compound, symmetry, case, theory, result
rhombohedral In2Al2PAs3, R3m, shear strain of +1.12% between the [1-100] and [11-20] directions, HSE06, mean distance to the nearest neighbour 2.493 Å; shortest distance from As to its first shell of neighbours 2.447 Å; longest distance from As to its first shell of neighbours 2.647 Å
cubic VRuP, F-43m, in the unit cell of VRuAs, r2SCAN, mean distance to the nearest neighbour 2.490 Å; mean distance from the P site to its 4 nearest neighbours 2.490 Å
ZnGeP2, I-42d, on the lattice of ZnGeAs2, HSE06, mean distance to the nearest neighbour 2.436 Å; mean distance from the P site to its 4 nearest neighbours 2.456 Å
hexagonal V2GeN, P63/mmc, in the unit cell of Ti2GeN, r2SCAN, mean distance to the nearest neighbour 2.224 Å; mean distance from the V site to its 3 nearest neighbours 2.036 Å
tetragonal CaPtN, P42/mmc, "ε_biax = +4.5% in the (110) plane, all other strains zero", r2SCAN, mean distance to the nearest neighbour 2.179 Å; shortest distance from N to its first shell of neighbours 1.933 Å; longest distance from N to its first shell of neighbours 1.933 Å
tetragonal CaNiZnAl2, I4mm, in the unit cell of SrNiZnAl2, PBEsol, mean distance to the nearest neighbour 2.565 Å; mean distance from the Ca site to its 16 nearest neighbours 3.307 Å
monoclinic Ca2FeCo3Si2P2, C2, "ε_biax = +2.4% in the (001) plane, all other strains zero", r2SCAN, mean distance to the nearest neighbour 2.382 Å; shortest distance from Fe to its first shell of neighbours 2.203 Å; longest distance from Fe to its first shell of neighbours 2.248 Å
Sr4Ti3O10, I4/mmm, "+1.6% biaxial strain in the (110) plane, other dimensions held", r2SCAN, mean distance to the nearest neighbour 2.131 Å; shortest distance from O to its first shell of neighbours 1.959 Å; longest distance from O to its first shell of neighbours 2.018 Å